formula & case & theory & remark & ¹⁷O quadrupolar coupling constant C_Q [MHz] \\
\hline
InGaZnO₄ (amorphous, low density, 5.24 g/cm³) & O atom (bonded to 1 In, 1 Ga and 1 Zn at 1.87 to 2.11 Å), sample 4, generated by quenching, no defect introduced & r2SCAN with semicore states & such values missed their lab check; a learned potential made the glass & 4.35 \\